CaZn2N2 [P-3m1]; DFT (r2SCAN); atomic volume: 12.3 Å^3/atom
tetragonal CsPb2Br5 [I4/mcm]; DFT (r2SCAN); second-order elastic constant C33: 15.2 GPa; second-order elastic constant C44: 8.6 GPa; second-order elastic constant C66: 15.5 GPa
ilmenite (FeTiO3); rev-vdW-DF2; magnetic moment: 0.80 μ_B/atom
zinc-blende ZnTe, lattice parameters and atomic positions from r2SCAN+rVV10; r2SCAN with spin-orbit coupling, by independent particles and with the shift to HSE06's gap, where absorption reaches 1 per μm; calculated Eg^opt: 2.12 eV; vs lab value: band gap = 2.26 eV (cubic, 300 K)